Simulation summary

CoCuAl2 (Cmme), (001)-plane biaxial strain: +1.5%
functional: DFT-PBE
near-Fermi-level density of states (DOS, window half-width ≈ 0.2 eV): 0.128 states/eV per atom
elastic strain energy: 5.371 meV/atom